Relaxed structures from a DFT study of As on Ga's site at the P core of the Lomer edge dislocation in GaP (F-43m)

They can include metastable forms and reference structures, such as a clean host or a free molecule. Learned potentials proposed many of the starting structures, and made any amorphous part.

The defect in the dipole's cell (AsGa279P280, charge +2), relaxed in r2SCAN:
560
Lattice="19.1433 -19.3605 -1.9294 19.1434 19.3605 1.9258 0 0 15.4207" pbc="T T T"
Ga 19.179 -17.294 -0.002
P 21.192 -15.915 -0.004
P 17.384 -15.849 0.001
Ga 19.662 -11.769 -0.005
Ga 23.494 -11.814 -0.004
Ga 15.912 -11.67 -0.005
Ga 12.149 -11.507 -0.004
P 25.489 -10.469 -0.001
P 21.597 -10.391 -0.004
P 10.209 -10.252 -0.002
P 14.079 -10.258 -0.005
P 17.82 -10.333 -0.006
Ga 8.284 -6.42 0.002
Ga 12.124 -6.418 -0.004
Ga 15.876 -6.306 -0.007
Ga 19.591 -6.228 -0.003
Ga 23.433 -6.22 0.002
Ga 31.378 -6.129 -0.029
P 10.205 -5.17 0
P 6.458 -5.02 0.005
P 13.951 -5.018 -0.005
P 17.658 -4.839 -0.004
P 21.457 -4.828 -0.003
P 25.326 -4.778 0.003
P 29.319 -4.718 0.047
P 33.368 -4.745 -0.026
Ga 8.987 -1.202 0.003
Ga 11.42 -1.203 0
Ga 5.323 -0.786 0.001
Ga 15.094 -0.789 -0.001
Ga 1.48 -0.706 0
Ga 18.941 -0.711 0.002
Ga 22.809 -0.659 0.009
Ga 35.896 -0.653 -0.008
Ga 26.764 -0.541 0.045
Ga 27.329 -6.201 0.052
P 18.786 -18.641 1.922
Ga 21.401 -14.552 1.924
Ga 17.592 -14.499 1.927
P 23.411 -13.208 1.924
P 19.549 -13.132 1.924
P 15.838 -12.99 1.923
Ga 25.468 -9.053 1.938
Ga 10.207 -8.965 1.926
Ga 14.074 -8.968 1.922
Ga 17.827 -8.996 1.922
Ga 21.599 -9.005 1.925
P 8.271 -7.705 1.929
P 12.143 -7.704 1.924
P 15.946 -7.619 1.922
P 19.691 -7.593 1.924
P 23.527 -7.621 1.928
Ga 10.198 -3.898 1.927
Ga 6.559 -3.712 1.934
Ga 13.848 -3.709 1.92
Ga 17.474 -3.485 1.924
Ga 21.285 -3.454 1.925
Ga 25.21 -3.378 1.926
Ga 33.474 -3.37 1.917
Ga 29.372 -3.162 1.92
P 8.453 -2.438 1.929
P 11.952 -2.442 1.931
P 4.909 -2.123 1.927
P 15.505 -2.125 1.927
P 19.286 -2.061 1.927
P 23.138 -2.028 1.927
P 35.558 -2.024 1.917
P 27.142 -1.927 1.931
P 31.57 -1.897 1.892
Ga 7.869 1.83 1.927
Ga 12.546 1.826 1.93
Ga 3.894 2.018 1.926
Ga 16.525 2.015 1.93
Ga 20.384 2.066 1.932
Ga 24.171 2.127 1.934
Ga 34.554 2.139 1.926
Ga 27.713 2.572 1.917
Ga 31.012 2.569 1.913
P 10.21 2.981 1.928
P 6 3.327 1.925
P 14.418 3.322 1.931
P 18.37 3.444 1.931
P 22.191 3.498 1.931
P 25.766 3.769 1.924
P 32.951 3.775 1.924
P 29.361 4.12 1.922
Ga 8.271 7.412 1.928
Ga 12.148 7.414 1.928
Ga 16.062 7.552 1.931
Ga 19.899 7.59 1.931
Ga 23.648 7.689 1.928
Ga 27.413 7.852 1.925
P 10.209 8.876 1.928
P 14.067 8.901 1.93
P 17.963 8.969 1.93
P 21.74 9.025 1.93
P 25.482 9.101 1.928
Ga 19.959 13.137 1.929
Ga 23.676 13.053 1.932
Ga 16.108 13.161 1.925
P 18.095 14.538 1.924
P 21.897 14.522 1.927
P 27.399 -7.612 1.966
P 17.367 -15.862 3.85
P 21.183 -15.92 3.848
Ga 19.662 -11.768 3.85
P 17.82 -10.333 3.85
Ga 15.881 -6.304 3.848
Ga 31.327 -6.117 3.849
P 13.954 -5.018 3.85
P 33.348 -4.765 3.85
P 29.353 -4.646 3.833
Ga 35.867 -0.667 3.847
Ga 31.924 -0.575 3.841
P 34.05 0.796 3.846
P 30.478 1.298 3.85
Ga 33.045 5.094 3.849
Ga 29.355 5.365 3.85
P 12.137 11.808 3.847
Ga 19.167 -17.3 3.85
Ga 23.493 -11.816 3.855
Ga 15.912 -11.669 3.85
Ga 12.148 -11.506 3.852
P 25.488 -10.473 3.862
P 21.598 -10.391 3.851
P 10.208 -10.252 3.854
P 14.078 -10.257 3.85
Ga 8.283 -6.418 3.857
Ga 12.125 -6.417 3.85
Ga 19.601 -6.225 3.851
Ga 23.453 -6.213 3.852
Ga 27.381 -6.123 3.855
P 10.205 -5.17 3.855
P 6.457 -5.02 3.86
P 17.666 -4.839 3.852
P 21.473 -4.828 3.852
P 25.355 -4.772 3.854
Ga 8.986 -1.201 3.858
Ga 11.419 -1.202 3.856
Ga 5.315 -0.788 3.856
Ga 15.099 -0.79 3.854
Ga 1.463 -0.71 3.853
Ga 18.951 -0.712 3.855
Ga 22.832 -0.667 3.856
Ga 26.786 -0.568 3.86
P 7.423 0.507 3.852
P 12.992 0.501 3.858
P 3.516 0.671 3.852
P 16.901 0.668 3.857
P 20.772 0.718 3.856
P 24.657 0.788 3.855
P 28.238 1.297 3.85
Ga 10.211 4.453 3.856
Ga 6.159 4.712 3.853
Ga 14.257 4.711 3.858
Ga 18.158 4.811 3.859
Ga 21.974 4.856 3.858
Ga 25.664 5.09 3.852
P 8.252 5.966 3.855
P 12.168 5.968 3.857
P 16.148 6.154 3.859
P 20.015 6.223 3.859
P 23.726 6.366 3.856
P 27.422 6.572 3.853
P 31.285 6.576 3.85
Ga 10.214 10.318 3.857
Ga 14.074 10.341 3.852
Ga 17.953 10.361 3.857
Ga 21.728 10.364 3.859
Ga 25.483 10.39 3.857
P 23.611 11.739 3.859
P 16.028 11.752 3.853
P 19.865 11.769 3.857
Ga 18.266 15.913 3.851
Ga 22.081 15.878 3.855
P 20.271 17.303 3.851
P 18.786 -18.641 5.779
Ga 21.398 -14.555 5.775
Ga 17.591 -14.5 5.773
P 23.407 -13.215 5.776
P 19.548 -13.134 5.774
P 15.837 -12.991 5.776
Ga 10.207 -8.964 5.781
Ga 14.075 -8.967 5.777
Ga 17.83 -8.994 5.776
Ga 21.605 -9.002 5.777
Ga 25.488 -9.027 5.779
P 8.271 -7.705 5.784
P 12.144 -7.703 5.779
P 15.948 -7.618 5.776
P 19.696 -7.591 5.778
P 23.534 -7.615 5.779
P 27.422 -7.561 5.78
Ga 10.199 -3.897 5.782
Ga 6.559 -3.712 5.788
Ga 13.848 -3.709 5.775
Ga 17.477 -3.484 5.779
Ga 21.292 -3.454 5.78
Ga 25.227 -3.37 5.78
Ga 33.477 -3.37 5.78
Ga 29.363 -3.22 5.78
P 8.452 -2.439 5.784
P 11.953 -2.442 5.785
P 4.907 -2.124 5.782
P 15.507 -2.126 5.782
P 19.291 -2.062 5.782
P 23.146 -2.031 5.781
P 35.555 -2.027 5.778
P 27.155 -1.927 5.78
P 31.554 -1.92 5.779
Ga 7.865 1.829 5.781
Ga 12.547 1.826 5.784
Ga 3.887 2.015 5.78
Ga 16.527 2.014 5.784
Ga 20.389 2.063 5.783
Ga 24.176 2.122 5.782
Ga 34.529 2.12 5.777
Ga 27.707 2.575 5.78
Ga 31.006 2.574 5.779
P 10.21 2.98 5.782
P 5.996 3.324 5.779
P 14.42 3.321 5.786
P 18.373 3.443 5.785
P 22.194 3.496 5.784
P 25.762 3.772 5.781
P 32.947 3.775 5.777
P 29.355 4.123 5.779
Ga 8.274 7.413 5.782
Ga 12.149 7.416 5.784
Ga 16.059 7.556 5.784
Ga 19.897 7.591 5.785
Ga 23.649 7.688 5.784
Ga 27.413 7.851 5.781
P 10.213 8.879 5.786
P 14.063 8.908 5.783
P 17.962 8.971 5.785
P 21.74 9.025 5.786
P 25.482 9.1 5.784
Ga 19.954 13.138 5.783
Ga 23.674 13.054 5.787
Ga 16.104 13.155 5.781
P 18.086 14.537 5.78
P 21.892 14.522 5.782
Ga 19.178 -17.295 7.704
P 21.191 -15.917 7.704
P 17.383 -15.85 7.7
Ga 19.661 -11.77 7.701
Ga 23.493 -11.817 7.699
Ga 15.912 -11.671 7.704
Ga 12.149 -11.507 7.707
P 25.488 -10.474 7.695
P 21.597 -10.392 7.702
P 10.209 -10.252 7.708
P 14.079 -10.258 7.704
P 17.821 -10.333 7.703
Ga 8.283 -6.418 7.712
Ga 12.125 -6.417 7.705
Ga 15.881 -6.305 7.702
Ga 19.601 -6.225 7.705
Ga 23.453 -6.213 7.706
Ga 27.381 -6.123 7.704
Ga 31.327 -6.117 7.711
P 10.205 -5.17 7.71
P 6.456 -5.02 7.715
P 13.955 -5.018 7.704
P 17.666 -4.839 7.707
P 21.473 -4.828 7.707
P 25.355 -4.772 7.706
P 33.348 -4.765 7.71
P 29.353 -4.646 7.727
Ga 8.986 -1.2 7.712
Ga 11.419 -1.201 7.71
Ga 5.315 -0.788 7.711
Ga 15.099 -0.79 7.708
Ga 1.462 -0.71 7.71
Ga 18.951 -0.712 7.708
Ga 22.832 -0.667 7.706
Ga 35.867 -0.667 7.709
Ga 26.786 -0.568 7.701
Ga 31.924 -0.575 7.717
P 7.423 0.507 7.708
P 12.993 0.501 7.713
P 3.516 0.671 7.707
P 16.901 0.668 7.711
P 20.772 0.718 7.71
P 24.657 0.788 7.708
P 34.05 0.796 7.708
P 28.238 1.297 7.709
P 30.478 1.298 7.709
Ga 10.211 4.452 7.709
Ga 6.16 4.711 7.706
Ga 14.258 4.71 7.712
Ga 18.157 4.812 7.711
Ga 21.973 4.856 7.709
Ga 25.664 5.09 7.711
Ga 33.044 5.093 7.706
Ga 29.355 5.364 7.709
P 8.254 5.965 7.708
P 12.169 5.966 7.71
P 16.146 6.157 7.713
P 20.014 6.224 7.712
P 23.726 6.366 7.712
P 27.422 6.572 7.709
P 31.285 6.575 7.705
Ga 10.213 10.331 7.709
Ga 14.072 10.342 7.711
Ga 17.953 10.362 7.712
Ga 21.727 10.365 7.713
Ga 25.482 10.391 7.711
P 23.61 11.74 7.713
P 12.14 11.805 7.71
P 16.026 11.751 7.711
P 19.863 11.77 7.711
Ga 18.264 15.911 7.709
Ga 22.079 15.878 7.71
P 20.267 17.301 7.707
P 18.808 -18.633 9.632
Ga 21.403 -14.551 9.631
Ga 17.595 -14.497 9.63
P 23.413 -13.207 9.63
P 19.551 -13.131 9.63
P 15.839 -12.99 9.632
Ga 25.468 -9.054 9.62
Ga 10.207 -8.965 9.636
Ga 14.074 -8.969 9.631
Ga 17.827 -8.997 9.63
Ga 21.599 -9.006 9.63
P 8.271 -7.705 9.639
P 12.143 -7.704 9.633
P 15.946 -7.62 9.63
P 19.691 -7.593 9.631
P 23.526 -7.622 9.629
P 27.399 -7.613 9.593
Ga 10.199 -3.897 9.637
Ga 6.56 -3.712 9.643
Ga 13.848 -3.709 9.63
Ga 17.474 -3.485 9.634
Ga 21.285 -3.454 9.635
Ga 25.21 -3.378 9.633
Ga 33.474 -3.37 9.642
Ga 29.372 -3.162 9.64
P 8.452 -2.438 9.638
P 11.953 -2.442 9.639
P 4.909 -2.123 9.638
P 15.505 -2.125 9.637
P 19.286 -2.061 9.636
P 23.138 -2.028 9.634
P 35.558 -2.024 9.64
P 27.142 -1.927 9.629
Ga 7.869 1.83 9.635
Ga 12.546 1.826 9.639
Ga 3.893 2.017 9.634
Ga 16.525 2.015 9.637
Ga 20.384 2.066 9.634
Ga 24.171 2.127 9.63
Ga 34.554 2.138 9.628
Ga 27.712 2.571 9.642
Ga 31.011 2.568 9.646
P 10.211 2.98 9.637
P 6 3.326 9.633
P 14.419 3.322 9.64
P 18.37 3.444 9.638
P 22.19 3.498 9.637
P 25.766 3.768 9.639
P 32.951 3.775 9.631
P 29.361 4.12 9.636
Ga 8.274 7.413 9.635
Ga 12.149 7.415 9.636
Ga 16.059 7.556 9.64
Ga 19.898 7.59 9.64
Ga 23.648 7.689 9.639
Ga 27.413 7.852 9.636
P 10.213 8.879 9.633
P 14.064 8.908 9.639
P 17.962 8.97 9.64
P 21.739 9.025 9.64
P 25.482 9.1 9.638
Ga 19.954 13.139 9.639
Ga 23.674 13.054 9.642
Ga 16.104 13.155 9.639
P 18.085 14.537 9.638
P 21.892 14.522 9.638
P 31.57 -1.897 9.666
Ga 27.329 -6.201 11.507
P 29.319 -4.718 11.513
Ga 26.764 -0.541 11.516
Ga 19.183 -17.291 11.561
P 21.196 -15.913 11.559
P 17.387 -15.847 11.56
Ga 19.662 -11.769 11.559
Ga 23.495 -11.814 11.559
Ga 15.913 -11.671 11.56
Ga 12.15 -11.507 11.562
P 25.49 -10.469 11.559
P 21.597 -10.391 11.559
P 10.209 -10.252 11.564
P 14.079 -10.258 11.56
P 17.821 -10.333 11.559
Ga 8.284 -6.419 11.567
Ga 12.124 -6.418 11.56
Ga 15.876 -6.306 11.557
Ga 19.591 -6.229 11.559
Ga 23.432 -6.22 11.556
Ga 31.378 -6.129 11.59
P 10.205 -5.17 11.565
P 6.458 -5.02 11.57
P 13.952 -5.018 11.559
P 17.658 -4.839 11.562
P 21.457 -4.828 11.562
P 25.325 -4.778 11.556
P 33.368 -4.745 11.586
Ga 8.988 -1.201 11.567
Ga 11.42 -1.202 11.564
Ga 5.324 -0.786 11.565
Ga 15.094 -0.789 11.562
Ga 1.48 -0.706 11.563
Ga 18.941 -0.711 11.561
Ga 22.809 -0.659 11.553
Ga 35.896 -0.653 11.564
Ga 32.016 -0.569 11.635
P 7.429 0.51 11.562
P 12.99 0.503 11.568
P 3.527 0.674 11.562
P 16.895 0.67 11.566
P 20.759 0.723 11.562
P 24.639 0.793 11.56
P 34.097 0.828 11.551
P 28.255 1.288 11.568
P 30.5 1.279 11.564
Ga 10.211 4.453 11.564
Ga 6.161 4.713 11.561
Ga 14.258 4.71 11.567
Ga 18.158 4.81 11.566
Ga 21.974 4.856 11.566
Ga 25.664 5.091 11.565
Ga 33.047 5.092 11.56
Ga 29.356 5.365 11.563
P 8.254 5.966 11.562
P 12.168 5.967 11.565
P 16.148 6.154 11.567
P 20.015 6.222 11.568
P 23.726 6.366 11.567
P 27.422 6.573 11.564
P 31.288 6.575 11.56
Ga 10.214 10.318 11.562
Ga 14.074 10.341 11.569
Ga 17.953 10.361 11.568
Ga 21.728 10.364 11.568
Ga 25.482 10.391 11.566
P 23.61 11.739 11.568
P 12.136 11.808 11.573
P 16.028 11.751 11.568
P 19.865 11.769 11.566
Ga 18.266 15.913 11.567
Ga 22.081 15.878 11.566
P 20.271 17.303 11.564
P 18.809 -18.633 13.491
Ga 21.403 -14.551 13.488
Ga 17.595 -14.497 13.49
P 23.412 -13.207 13.488
P 19.551 -13.131 13.488
P 15.839 -12.99 13.488
Ga 10.207 -8.965 13.491
Ga 14.074 -8.969 13.487
Ga 17.827 -8.996 13.486
Ga 21.601 -9.004 13.488
Ga 25.476 -9.043 13.489
P 8.271 -7.705 13.494
P 12.143 -7.704 13.489
P 15.946 -7.619 13.486
P 19.691 -7.593 13.488
P 23.527 -7.618 13.489
P 27.404 -7.586 13.49
As 28.187 -4.029 13.49
Ga 10.199 -3.899 13.492
Ga 6.566 -3.714 13.499
Ga 13.842 -3.711 13.486
Ga 17.455 -3.486 13.489
Ga 21.235 -3.459 13.49
Ga 25.069 -3.37 13.49
Ga 33.521 -3.276 13.49
P 8.456 -2.438 13.494
P 11.949 -2.442 13.495
P 4.921 -2.122 13.493
P 15.494 -2.123 13.492
P 19.258 -2.058 13.492
P 23.055 -2.012 13.491
P 35.626 -2.015 13.489
P 26.947 -1.882 13.491
P 31.638 -1.901 13.489
Ga 7.871 1.831 13.491
Ga 12.546 1.826 13.495
Ga 3.897 2.019 13.49
Ga 16.525 2.015 13.494
Ga 20.385 2.066 13.493
Ga 24.176 2.127 13.492
Ga 34.559 2.141 13.488
Ga 27.715 2.57 13.49
Ga 31.01 2.57 13.489
P 10.211 2.982 13.492
P 6.003 3.327 13.489
P 14.419 3.322 13.496
P 18.371 3.444 13.495
P 22.193 3.497 13.494
P 25.768 3.768 13.492
P 32.952 3.774 13.488
P 29.361 4.121 13.49
Ga 8.271 7.411 13.49
Ga 12.149 7.414 13.493
Ga 16.062 7.552 13.494
Ga 19.899 7.59 13.495
Ga 23.648 7.689 13.494
Ga 27.413 7.852 13.491
P 10.209 8.876 13.491
P 14.067 8.901 13.492
P 17.963 8.969 13.495
P 21.74 9.026 13.496
P 25.482 9.101 13.494
Ga 19.959 13.137 13.493
Ga 23.676 13.053 13.496
Ga 16.108 13.16 13.495
P 18.095 14.538 13.495
P 21.897 14.522 13.493
Ga 32.016 -0.569 15.344
P 7.429 0.51 15.418
P 12.99 0.502 15.424
P 3.528 0.674 15.418
P 16.895 0.67 15.423
P 20.759 0.724 15.424
P 24.639 0.793 15.424
P 34.097 0.828 15.425
P 28.255 1.288 15.412
P 30.5 1.279 15.415
Ga 10.211 4.453 15.421
Ga 6.161 4.713 15.418
Ga 14.258 4.71 15.423
Ga 18.158 4.81 15.423
Ga 21.974 4.856 15.423
Ga 25.664 5.091 15.419
Ga 33.047 5.092 15.415
Ga 29.356 5.365 15.417
P 8.253 5.967 15.419
P 12.168 5.967 15.421
P 16.148 6.154 15.424
P 20.015 6.222 15.423
P 23.726 6.366 15.421
P 27.422 6.573 15.419
P 31.288 6.575 15.416
Ga 10.201 10.316 15.42
Ga 14.085 10.328 15.421
Ga 17.956 10.36 15.423
Ga 21.729 10.364 15.424
Ga 25.483 10.391 15.422
P 16.03 11.749 15.421
P 23.611 11.739 15.424
P 12.147 11.779 15.42
P 19.866 11.769 15.422
Ga 18.308 15.918 15.419
Ga 22.1 15.878 15.421
P 20.3 17.306 15.418
